r2SCAN meta-GGA run on amorphous In-Zn oxide (In:Zn = 1:1), O atom (bonded to 3 In and 1 Zn; 3.47 Å from the defect) at an O vacancy (charge +2; the missing O was bonded to 3 In and 1 Zn; nearest metals In at 2.0 Å, Zn at 2.2 Å, In at 2.4 Å, In at 2.5 Å and In at 3.5 Å) (remark: such values missed their lab check; a learned potential made the glass) finished: oxygen-17 quadrupolar coupling C_Q = 1.68 MHz, electric-field-gradient (EFG) asymmetry η = 0.73
rev-vdW-DF2 run on H-terminated Si(100)-(2×1) (one H per dimer atom), band of the bend of BH bonded to B and Si (the higher in wavenumber of 2 such; one mode per cell) at the reacting site after the step Si-H* + B2H6 → Si-B2H5* + H2, 1.2 nm² cell (remark: the product may have lower forms) finished: harmonic vibrational frequency = 982 cm-1